Computed values

PBE0 gives rock-salt SrS a highest phonon at Γ with LO-TO splitting of 289 cm⁻¹ and a LO phonon at Γ of 289 cm⁻¹. In experiments on it, the zone-centre LO phonon is 282 cm⁻¹.
HSEsol gives rhombohedral RbClO3 (R3m) a highest phonon at Γ with LO-TO splitting of 1089 cm⁻¹.
vdW-DF3-opt2 gives tetragonal Fe2SrAs2 (I4/mmm) (remark: the same as without the splitting, since it is a metal in vdW-DF3-opt2) a highest phonon at Γ with LO-TO splitting of 295 cm⁻¹.
PBE0 predicts that tetragonal Ru2USi2 (I4/mmm) (remark: the same as without the splitting, since it is a metal in PBE0) has a highest phonon at Γ with LO-TO splitting of 422 cm⁻¹.
DFT (LDA) predicts that AlTa4C3 MAX phase (remark: the same as without the splitting, since it is a metal in LDA) has a highest phonon at Γ with LO-TO splitting of 738 cm⁻¹.
DFT-PBE predicts that powellite (MoCaO4) has a highest phonon at Γ with LO-TO splitting of 883 cm⁻¹.
r2SCAN+D3 gives zincochromite (Cr2ZnO4) (remark: with HSE06's ε∞) a highest phonon at Γ with LO-TO splitting of 723 cm⁻¹.
r2SCAN, harmonic gives delafossite GaCuO2 (R-3m) a highest phonon at Γ with LO-TO splitting of 755 cm⁻¹.
PBE+D3 predicts that monoclinic FePS3 (C2/m) (remark: D3 may have made this false) has a highest phonon at Γ with LO-TO splitting of 566 cm⁻¹.
PBE+D3 predicts that γ-CuBr (F-43m) has a highest phonon at Γ with LO-TO splitting of 163 cm⁻¹ and a LO phonon at Γ of 163 cm⁻¹. Measurements on CuBr (F-43m) find a zone-centre LO phonon of 170 cm⁻¹ (zincblende, 40 K).
r2SCAN, harmonic gives Ta3N5 (Cmcm) a highest phonon at Γ with LO-TO splitting of 954 cm⁻¹.
r2SCAN+D3 predicts that beta-Cs2SO4 has a highest phonon at Γ with LO-TO splitting of 1155 cm⁻¹.
RPBE gives cubic PbF2 a highest phonon at Γ with LO-TO splitting of 297 cm⁻¹ and a LO phonon at Γ of 297 cm⁻¹. In experiments on PbF2 (Fm-3m), the zone-centre LO phonon is 337.5 cm⁻¹ (fluorite, F1u mode, infrared).
r2SCAN+D3 gives perovskite CoKF3 (Pm-3m) (remark: with PBEsol+U's ε∞) a highest phonon at Γ with LO-TO splitting of 528 cm⁻¹.
PBE0 gives rock-salt RbF (Fm-3m) a highest phonon at Γ with LO-TO splitting of 263 cm⁻¹ and a LO phonon at Γ of 263 cm⁻¹. Measurements on it find a zone-centre LO phonon of 286 cm⁻¹ (NaCl structure, 80 K, inelastic neutron scattering).
r2SCAN+D3 gives orthorhombic SnZrS3 (Pnma) a highest phonon at Γ with LO-TO splitting of 340 cm⁻¹.
PBE+U predicts that M-type hexaferrite Fe12SrO19 has a highest phonon at Γ with LO-TO splitting of 676 cm⁻¹.
DFT-r2SCAN gives zinc-blende GaSb (F-43m) a highest phonon at Γ with LO-TO splitting of 232 cm⁻¹ and a LO phonon at Γ of 232 cm⁻¹. When it is measured, the zone-centre LO phonon is 7.3 THz, or 244 cm⁻¹.
DFT-r2SCAN gives rock-salt EuTe (Fm-3m) (remark: the same as without the splitting, since it is a metal in r²SCAN) a highest phonon at Γ with LO-TO splitting of 110 cm⁻¹. When EuTe (phase not stated) is measured, the zone-centre LO phonon is 145 cm⁻¹ (1.8 K, resonant Raman scattering).
BLYP gives Nb2AlC MAX phase (P63/mmc) (remark: the same as without the splitting, since it is a metal in BLYP) a highest phonon at Γ with LO-TO splitting of 589 cm⁻¹.
DFT-PBEsol predicts that scheelite SrWO4 (I41/a) has a highest phonon at Γ with LO-TO splitting of 915 cm⁻¹.
r2SCAN+D4 gives kyawthuite (BiSbO4) (C2/c) a highest phonon at Γ with LO-TO splitting of 779 cm⁻¹.
DFT-HSE06 predicts that CaWO4 (I41/a) has a highest phonon at Γ with LO-TO splitting of 949 cm⁻¹.
r2SCAN+D3 predicts that K2SO4 (Pnma) has a highest phonon at Γ with LO-TO splitting of 1194 cm⁻¹.